| compound | system | functional | remark | quadrupole coupling C_Q of ¹⁷O [MHz] |
|---|---|---|---|---|
| amorphous InGaZnO4 of low density (5.53 g/cm³) | O atom (bonded to 3 In and 1 Zn; 2.21 Å from the defect) at an O vacancy (charge +2; the missing O was bonded to 3 In and 1 Ga; nearest metals Ga at 2.1 Å, In at 2.4 Å, In at 2.4 Å, In at 2.6 Å and In at 3.1 Å) | HSE06 on r²SCAN geometries | such values missed their lab check; a learned potential made the glass | -2.53 |